DFT results

manganese iron boride (MnFe<sub>3</sub>B) (space group Cmcm, no. 63) by r2SCAN → net spin moment 2.06 μB/atom
NaSrO<sub>2</sub>H (space group P4/nmm, no. 129) by r2SCAN+rVV10 → net spin moment 0.00 μB/atom
tin(II) chloride (space group P31m, no. 157) by optB86b-vdW → net spin moment 0.00 μB/atom
stannite-type CuMn2InSe4 (space group I-42m) by PBE → net spin moment 0.00 μB/atom
gold gallium chloride (AuGaCl<sub>4</sub>) (space group C2/m, no. 12) by rev-vdW-DF2 → net spin moment 0.00 μB/atom
strontium lanthanum arsenide (Sr<sub>7</sub>LaAs<sub>6</sub>) (space group R3, no. 146) by PBE → net spin moment 0.00 μB/atom
rubidium lithium molybdate (space group Cc, no. 9) by r2SCANh → net spin moment 0.00 μB/atom
Ba3CeAcO6 (space group P3m1) by r2SCAN (remark: the magnetic order is undecided) → net spin moment 0.09 μB/atom